DFT results

With rev-vdW-DF2, we obtain for ring opening of adsorbed cyclo[CCHCHCHCH] to adsorbed CHCHCHCHC on the mixed N/Ti-terminated TiN(100) surface (remark: not checked against measurements) a ΔE_r (each adsorbed species calculated separately) of 1.48 eV.
Calculations on near-interfacial V_O defect containing 2 added H atoms, a-Al2O3 on a-InGa3Zn2O8 (d_int = 1.1 Å (in a-InGa3Zn2O8, from interface #1)) with HISS (remark: one site in one model; shallow levels aren't counted; the passivant doesn't stay bonded at the defect; includes a wider rearrangement of the stack) yield a stable defect charge at E_F − E_V = 0, with E_V that of a-InGa3Zn2O8 of 4 e and a stable defect charge for the Fermi level at the bottom of the conduction band of amorphous InGa3Zn2O8 of 2 e.
Calculations on an O atom (bonded to 3 In and 1 Zn; to 2 In and 1 Zn without the defect; 2.79 Å from the defect) at interstitial H (charge -1; as a hydroxyl; nearest metals Zn at 2.1 Å, In at 2.4 Å, Zn at 2.5 Å, Zn at 2.6 Å and Zn at 2.9 Å) in a-In–Ga–Zn–O with cation ratio In:Ga:Zn = 5:1:6 with r²SCAN (remark: such values missed their lab check; a learned potential made the glass; the structure isn't a minimum in HSE06; it may ionize in a larger cell; metals trap two of the electrons, and in HSE06 such forms are almost never as stable as charge +1; includes a lasting rearrangement of the glass) yield a ¹⁷O quadrupolar coupling constant C_Q of -1.49 MHz and a η_Q of 0.79.
With scalar-relativistic r2SCAN, we obtain for an isolated Co⁰–Kr⁰ atom pair (projectile: Kr, target: Co at rest, energy: lab frame, scattering: classical, potential: repulsive part, state: lowest found) (remark: not checked against measurements) a stopping cross section due to elastic nuclear collisions at 242 eV of 441 eV Å², a stopping cross section due to elastic nuclear collisions at 727 eV of 830 eV Å², a stopping cross section due to elastic nuclear collisions at 2422 eV of 1530 eV Å² and a stopping cross section due to elastic nuclear collisions at 7266 eV of 2340 eV Å².
With DFT-LDA, we obtain for a (001) superlattice of perovskite SrTiO3 and BaZrO3 (2 and 2 cation planes in turn, stress-free, space group Pc, pseudocubic axes a ≤ b) (remark: not checked against measurements) a length of lattice vector a of 4.029 Å, a b of 4.029 Å, a lattice parameter c of 3.989 Å, a volume per formula unit of 64.75 Å³, a mean octahedron–anion–octahedron bond angle of 165.8 deg and a maximum absolute deviation of the lattice angles α, β, γ from 90° of 0.2 deg.
With rev-vdW-DF2, we obtain for an Au(110) substrate with a pseudomorphic Pd coating (remark: the same calculation in r2SCAN+rVV10 missed its lab check on wetting) an incremental formation energy per atom of layer 1 vs. unstrained bulk metal (negative values indicate wetting) of 0.19 eV, an incremental formation energy per atom of layer 2 vs. unstrained bulk metal of 0.25 eV, an incremental formation energy per atom of layer 3 vs. unstrained bulk metal of 0.05 eV, a first-monolayer wetting energy per unit area relative to the bulk metal (negative = wetting) of 0.25 J/m², an E_b per atom at 1 ML vs. free atoms (positive = bound) of 3.84 eV and an overlayer-to-subsurface energy difference per atom, E_sub − E_surf, for the first ML capped by one substrate layer of -0.26 eV.
Calculations on the reaction O-H* + HfCp(NMe2)3 → O-Hf(C5H5)(NMe2)2* + HNMe2 (HfCp(NMe2)3 = (cyclopentadienyl)tris(dimethylamido)hafnium) at a full inhibitor layer of acetic acid (bound by AcOH + OH* → C2H3O2* + H2O; 3.4 per nm²) on amorphous SiO2 surface with an OH density of 4.1 nm⁻² (1.45 nm² surface unit cell, gas-phase pressure of 10 Pa) with transition-state theory on r2SCAN+rVV10 (remark: not checked against measurements; an unconfirmed saddle; one patch of a glass that a learned potential made; the slab has a lower form; with estimated vibrations) yield a log10 of the net rate per site in s⁻¹ at 150 °C, ignoring competing reactions of -4.4, a log10 of the net rate per site in s⁻¹ at 250 °C, ignoring competing reactions of -4.6 and a log10 of the net rate per site in s⁻¹ at 350 °C, ignoring competing reactions of -4.6.
Calculations on the reaction aniline → C6H6N* + H* (by C-H scission) on bare Ta(110) (1.23 nm² cell) with optB88-vdW//r2SCAN+rVV10 (remark: r2SCAN+rVV10 missed its lab check on barriers) yield an activation barrier from the adsorbed state of 0.51 eV and a transition-state energy relative to the separated reactants of -2.34 eV.
With HSE06 on r2SCAN+rVV10 geometries, we obtain for monoclinic (P21/c) HfO2 with Nd on 12.5% of the cation sites and compensating vacancies on 3.12% of the O sites (stress-free, one quasi-random Hf28Nd4O62 cell) (remark: not checked against measurements; the polar phase is strongly distorted; 4f levels left out) a ΔE_HOMO relative to the polar Pca2_1 phase, aligned at the anions of -0.08 eV and a ΔE_CBM vs polar Pca21 phase (anion alignment) of -0.37 eV.
Calculations on an O atom (bonded to 2 Ga and 2 Zn; 2.98 Å from the defect) at interstitial H (charge -1; as H on metal; nearest metals Zn at 1.6 Å, Zn at 1.8 Å, Ga at 3.0 Å, Zn at 3.4 Å and Zn at 3.4 Å) in a-InGaZnO4 cooled at a rate of 3 × 10¹² K/s with r²SCAN (remark: such values missed their lab check; a learned potential made the glass; usually not the lowest form at this charge; includes a lasting rearrangement of the glass) yield a ¹⁷O quadrupolar coupling constant C_Q of 3.33 MHz and a η_Q of 0.39.
Calculations on an ordered monolayer of the thiol C12H10S (R-SH → RS* + ½ H2, R = biphenyl-4-yl) on bare Cu(100) (5.26 molecules per nm², 2 per cell) with rev-vdW-DF2 (remark: this kind of calculation missed its lab check; without the metal adatoms that real thiolates bind) yield a monolayer thickness d between the uppermost atoms of the uncoated substrate and of the molecules, neglecting H of 10.3 Å.
Calculations on gaseous Mo(C2H4)(CO)5 with PBE0-D3(BJ) yield an electric dipole moment of 2.74 D, a HOMO level of -6.65 eV, a theoretical E_gap (HOMO-LUMO) of 5.07 eV, a ZPVE of 251.8 kJ/mol, a S°_298 of 503 J/(mol K) and a harmonic wavenumber of the strongest infrared band of 2070 cm-1.